Simulation summary

At the r2SCAN+U, with HSE06's ε∞ level, Nb6V3O11 in P-3m1 shows a static εr of 15.7.

According to phonons alone in r2SCAN, at 300 K, tetragonal CaAg₆ in I4/mmm has an electron MFP at room temperature of 20.1 nm.

According to HSE06+D3, trigonal Cu₄Ge₂HI₄Cl in P3̄m1 has a calculated min. direct gap of 1.45 eV, a calculated band gap with SOC of 1.35 eV, a calculated density of 5.40 g cm⁻³ and an energy relative to the most stable decomposition products of 52 meV/atom.

At the r2SCAN+rVV10 level, rhombohedral Cu₂Be₁₃Te₁₄ in R3m shows a ΔEf of -0.39 eV atom⁻¹.

According to r²SCAN, HfW2N4 in Pnnm has a magnetization M of 0.00 μB/atom.

At the r²SCAN level, cubic LiScIrH₆ in F4̄3m shows a shear modulus of elasticity of 32 GPa and a modulus of elasticity of 85 GPa.

At the GGA-PBEsol level, tetragonal Hf₂Ir₅AlB₂ in P4/mbm shows a ΔEf of -0.85 eV atom⁻¹.

According to r2SCAN+rVV10, rhombohedral SiAsH in R3m has an atomic volume of 19.4 Å³ per atom.

At the r²SCAN level, cubic Cu₃Ga in Pm3̄m shows a median-to-maximum ratio of the plasma frequencies along the three principal axes of 1, an integrated solar absorptance A_sol of an optically flat surface of 21 %, a visible light transmittance of a film 10 nm thick of 29 %, a LSPR quality factor −ε′/ε″ (λ = 633 nm) of 0.74, a reflectivity at 633 nm of 65 % and an absolute reflectance anisotropy between polarizations at 633 nm of 0 points.

According to r²SCAN, monoclinic Sm₄TaN₅ in C2/m has an energy width ΔE of the transparent range above the lowest plasmon resonance of 0.00 eV, a width of the spectral range with hyperbolic behavior of 0.00 eV, a C* (CIE L*C*h) of 22, a CIE 1976 lightness (L*) of 43, a CIE a* of 13 and a CIELAB b* of -18.

According to Boltzmann equation in PET-MAD, on a structure that the potential relaxed and DFT didn't, HfIrAs in F-43m (temperature: 300) has a MLIP-BTE ⟨κ_lat⟩ at room temperature of 10.96 W/m-K, a largest eigenvalue of the κl tensor at room temperature (MLIP + BTE) of 10.96 W/m-K, a κL along the lowest-κ direction at room temperature (MLIP, BTE) of 10.96 W/m-K, a ratio of maximum to minimum directional lattice thermal conductivity at room temperature from the Boltzmann transport equation with a machine learning interatomic potential of 1.00, an average lattice thermal conductivity without isotope scattering at room temperature from the Boltzmann transport equation with a machine-learned interatomic potential of 11.02 W/m-K and a phonon ⟨Γ/ω⟩ at room temperature (MLIP, BTE) of 0.63 %.

At the r²SCAN level, the (11-22) surface of PtS in P6222 shows an E_surf of 0.65 J m⁻².

According to r²SCAN, TmFe6Al6 in Immm has a ΔEf of -0.34 eV atom⁻¹.

At the r2SCANh level, triclinic TiWO₅ in P1̄ (remark: without LO-TO splitting) shows a maximum zone-center phonon frequency (no LO-TO splitting) of 990 cm-1.

At the HSEsol level, orthorhombic LiAlTiO₄ in Imma shows a ΔEf of -3.06 eV atom⁻¹.

At the r²SCAN level, YRh(BO3)2 in R32 shows a B0 of 181 GPa.